First-principles data

Crystal & Space group & Case & Theory & E_vac − E_VBM [eV] \\
\hline
Sr2Fe3O3Se2 & #55 & (100) face, top layer Fe, then O, from the bulk band edges & DFT-r2SCAN & 3.41 \\
InAsO4·H2O & #2 & (010) face, top layer H (out of OH), then O, H, O (out of OH) and In, from the bulk band edges & DFT-r2SCAN & 7.11 \\